First-principles data

dissociation of adsorbed N2H4 into adsorbed NH2NH and H on NH-precovered Mo(110) (7.1 NH per nm²), supercell area of 1.12 nm² by r2SCAN+rVV10//rev-vdW-DF2 (remark: the same calculation in rev-vdW-DF2 missed its lab check on clean surfaces' barriers; the layer has a lower arrangement that the search missed; the layer rearranges into a higher form than its reference, and a lower one may exist; the search may have missed a lower arrangement of the layer) → intrinsic activation energy of the surface step, from the adsorbed reactant 0.57 eV, TS energy shift, covered minus clean surface, gas-referenced 0.80 eV
elementary step *Si2H6 → 2 *SiH3 on the Ru/Si-terminated (110) facet of CsCl-structured RuSi by RPBE//rev-vdW-DF2 (remark: an adsorbate has partly split; it probably has a faster way to split) → intrinsic activation energy of the surface step, from the adsorbed reactant 0.93 eV
the reaction CHCHC* → CCHC* + H* on Si/Ti-terminated C54-TiSi2(131) (axes a < b < c) by r2SCAN+rVV10//rev-vdW-DF2 (remark: the same calculation in rev-vdW-DF2 missed its lab check) → intrinsic activation energy of the surface step, from the adsorbed reactant 1.04 eV
decomposition of surface-bound CH3C(C)CH2 to surface-bound CH3C(C)CH and hydrogen adatom on Ru(10-15) by optB88-vdW//rev-vdW-DF2 (remark: the same calculation in rev-vdW-DF2 missed its lab check) → intrinsic activation energy of the surface step, from the adsorbed reactant 0.30 eV